Task: estimate the r2SCAN with HSE06 band edges result for the C(O) defect in Li1 O3 Ta1 (Pnma, #62) (8d site (0.2, 0.6, 0.71)).
Answer: number of unpaired electrons in the +4 charge state 0.00, number of unpaired electrons in the 0 charge state 0.00, number of unpaired electrons in the -1 charge state 1 and number of unpaired electrons in the -2 charge state 0.00

Q: What does r2SCAN+rVV10 with HSE06 band edges give for the v(S) defect in S1 Se2 (C2, #5) (remark: From another starting structure this defect rearranged the whole cell, so a lower form exists, its energies are upper limits, and its levels may be wrong)?
A: The number of unpaired electrons in the +1 charge state is 1, the number of unpaired electrons in the 0 charge state is 0.00, the number of unpaired electrons in the -1 charge state is 1 and the number of unpaired electrons in the -2 charge state is 0.00.

Task: estimate the r2SCAN+rVV10 with HSE06 band edges result for the Sn(Sb) defect in Cu1 Sb1 Sr1 (P6_3/mmc, #194) (at the chemical potential limit most favorable to the defect).
Answer: formation energy for EF in the middle of the band gap -0.10 eV

Q: What does r2SCAN+rVV10 with HSE06 band edges give for the Te(Sb) defect in As1 O1 Sb1 Sr4 (I4mm, #107)?
A: The charge-state transition level (+/0) referenced to the VBM is 1.73 eV and the charge-state transition level (+/0) under the CBM is 0.01 eV.

Task: estimate the r2SCAN+U result for the (110) facet of Ba1 F4 Ni1 (Cmc2_1, #36) (outermost layer F, subsurface Ni).
Answer: F surface-atom displacement along the outward normal, referenced to the slab center 0.29 angstrom

Task: estimate the HSE06 result for the N(O) defect in Zn2SiO4-II.
Answer: charge-state transition level (+/0) referenced to the VBM 0.57 eV, charge-state transition level (+/0) under the CBM 4.17 eV, charge-state transition level (0/-) referenced to the VBM 2.98 eV and charge-state transition level (0/-) under the CBM 1.76 eV

Task: estimate the r2SCAN+rVV10 result for C10H8CoN6O4S2 (P-1).
Answer: minimum carbon–hydrogen bond distance d_min 1.08 angstrom, minimum carbon–nitrogen bond distance d_min 1.18 angstrom, minimum oxygen–nitrogen bond distance d_min 1.30 angstrom, minimum carbon–sulfur bond distance d_min 1.61 angstrom and minimum cobalt–nitrogen bond distance d_min 2.00 angstrom

Task: estimate the r2SCAN with HSE06 band edges result for Mg on Sm's site in RbSmO2 (R-3m) (remark: further charges may be stable).
Answer: 0–0 transition energy for electron capture starting from charge state 0 3.66 eV, dFC (electron capture, initial charge state 0) 1.08 eV, average phonon energy for electron capture in charge state 0 38 meV, lower bound on the electron–phonon coupling strength (Huang–Rhys S) for electron capture at defect charge 0 28.9, classical barrier for nonradiative electron capture in the 0 charge state 1.53 eV and peak emission energy Eem for electron capture at charge 0 (if radiative) 2.58 eV

Q: What does r2SCAN with HSE06 band edges give for the H(i) defect in Cu1 La1 S2 (P2_1/c, #14) (at the chemical potential limit most favorable to the defect) (remark: further charges may be stable)?
A: The formation energy (charge +1, Fermi level at VBM) is 0.65 eV, the formation energy (charge 0, Fermi level at VBM) is 1.80 eV and the formation energy (charge -1, Fermi level at VBM) is 2.78 eV.

Task: estimate the r2SCAN result for Ru(i) diffusion in bulk 2H-WSe2 (q=0, unpaired electrons: 2).
Answer: migration barrier within the (0 0 1) plane 0.82 eV and three-dimensional diffusion barrier (upper limit) 2.63 eV

Q: What does r2SCAN+rVV10 with HSE06 band edges give for the P(S) defect in ottemannite Sn2S3 (Wyckoff position 4c at (0.02, 0.25, 0.39), growth conditions giving the defect its lowest formation energy) (remark: further charges may be stable)?
A: The formation energy (charge +1, Fermi level at VBM) is 1.53 eV and the formation energy (charge -1, Fermi level at VBM) is 1.41 eV.

Q: What does HSE06 give for Cl on O's site in InGa7O12 (P-1) (site 2i at 0.06 0.27 0.04)?
A: The charge-state transition level (+/0) referenced to the VBM is 3.91 eV and the charge-state transition level (+/0) under the CBM is 0.03 eV.

Task: estimate the r2SCAN+U result for the (100) surface of TiNbO4 (I41md) (ending in O over TiNbO2, from the bulk band edges).
Answer: electron affinity 4.43 eV

Task: estimate the r2SCAN+U result for a random alloy of LaTi0.5Rh0.5O3 (Pnma).
Answer: ΔH_mix -32.8 meV/atom, regular solution parameter Ω -0.656 eV per shared site, net spin magnetization 0.00 Bohr magnetons per atom, D_calc 6.81 g/cm3 and unit-cell volume increase over the Vegard value 1.7 %

Q: What does r2SCAN with HSE06 band edges give for the N(O) defect in Ga2 O4 Sr1 (P2_1, #4) (2a site at x = 0.43, y = 0.17, z = 0.26, growth conditions giving the lowest defect formation energy)?
A: The formation energy for EF in the middle of the band gap is 2.47 eV.

Task: estimate the HSE06 result for a random alloy of Sc2Te2.25Se0.75 (Fddd).
Answer: calculated E_gap with SO coupling 0.47 eV, calculated Eg (direct) 0.74 eV and calculated bowing parameter b of the energy gap 0.32 eV

Task: estimate the r2SCAN with HSE06 band edges result for the C(N) defect in Ge2 N6 Sr5 (C2/c, #15) (Wyckoff position 8f (0.22, 0.07, 0.44), chemical potentials set by the host's decomposition products).
Answer: formation energy (charge +1, Fermi level at VBM) 3.65 eV, formation energy (charge 0, Fermi level at VBM) 3.88 eV and formation energy (charge -1, Fermi level at VBM) 5.31 eV

Q: What does r2SCAN give for the neutral v(Gd) defect in M'-type GdTaO4 (Gd-rich)?
A: The formation energy without structural relaxation is 16.71 eV and the change in total magnetic moment is 6 μ_B.

Q: What does HSE06 give for the (001) surface of Cu3Ti2Ta2O12 (C2/m) (ending in 2 O over O, from the bulk band edges)?
A: The electron affinity is 4.92 eV.

Q: What does HSE06 give for a random alloy of Y0.375Bi0.625VO4 (I41/amd)?
A: The band gap to the lowest conduction state at the zone centre (Γ) is 4.22 eV and the band gap from the valence band maximum to the conduction band edge near k = (0, 0, 0.19) is 4.31 eV.

Q: What does HSE06 give for the (100) facet of ordered Cd0.75Zn0.25S (P-43m, #215) (outermost layer half a layer of Cd, subsurface 2 S, from the bulk band edges)?
A: The IP is 6.13 eV.

Q: What does HSE06 give for the (010) facet of Ag2 Ba1 Se4 Sn1 (I222, #23) (outermost layer 2 Se, subsurface BaAg2Sn, from the bulk band edges)?
A: The electron affinity is 4.19 eV.

Q: What does r2SCAN give for the (Ga(Hf) + La(Hf)) complex in ordered Hf0.5Zr0.5O2 (Pc, #7) (compositionally ordered alloy)?
A: The E_bind ((Ga(Hf)–La(Hf)) (q = -2) formed from Ga(Hf) (q = -1) + La(Hf) (q = -1), positive = bound) is 0.15 eV.

Q: What does r2SCAN give for the neutral v(Pd) defect in Ga2 Mg3 Pd1 Y3 (P-62m, #189) (Pd-rich)?
A: The energy of formation is 2.51 eV.

Task: estimate the r2SCAN+rVV10 with HSE06 band edges result for interstitial Sb in Ga4AlSb5 (R3m) (in the growth that favours it most).
Answer: formation energy (charge +1, Fermi level at VBM) 2.80 eV, formation energy (charge 0, Fermi level at VBM) 3.19 eV and formation energy (charge -1, Fermi level at VBM) 3.64 eV

Q: What does r2SCAN give for a random solid solution of NbxTi1−xC (x = 0.5) (Fm-3m, #225)?
A: The ⟨dNN(Nb–C)⟩ is 2.22 angstrom and the ⟨dNN(Ti–C)⟩ is 2.19 angstrom.

Task: estimate the DD-RSH-CAM result for the Ba(K) defect in Au1 K2 P1 (Cmcm, #63).
Answer: charge-state transition level (+/0) referenced to the VBM 1.91 eV and charge-state transition level (+/0) under the CBM 0.04 eV

Q: What does r2SCAN with HSE06 band edges give for the Be(Al) defect in Al1 La3 Mg1 S7 (P6_3, #173) (at the chemical potential limit most favorable to the defect)?
A: The formation energy (charge +1, Fermi level at VBM) is 0.68 eV and the formation energy (charge -1, Fermi level at VBM) is 1.94 eV.

Task: estimate the HSE06 result for the (013) facet of Dy1 I1 S1 (Pmmn, #59) (outermost layer I, subsurface S and Dy, from the bulk band edges) (remark: 4f levels left out).
Answer: electron affinity 3.57 eV

Q: What does r2SCAN give for Ga on Mg's site next to Na on Mg's site in MgO (Fm-3m)?
A: The charge-state transition level (0/2-) referenced to the VBM is 5.28 eV.

Task: estimate the r2SCAN with HSE06 band edges result for Mg on Nd's site in Nd(IO3)3 (P21/c) (in equilibrium with the phases into which the crystal would decompose) (remark: further charges may be stable).
Answer: formation energy for EF in the middle of the band gap 1.21 eV

Q: What does r2SCAN+rVV10 give for a random solid solution of AgInxGa1−xTe2 (x = 0.35) (I-42d, #122)?
A: The ⟨dNN(In–Te)⟩ is 2.79 angstrom and the ⟨dNN(Ga–Te)⟩ is 2.64 angstrom.